First-principles data

r²SCAN run on boron substituted for silicon at the Σ11 (113)[1-10] symmetrical tilt grain boundary in fluorite-structured CoSi2, Si-site substitution, d = 2.4 Å from the GB plane, GB area per solute 0.94 nm² (remark: not checked against measurements) finished: solute binding energy relative to a substitutional site in bulk CoSi2, negative if bound = -0.32 eV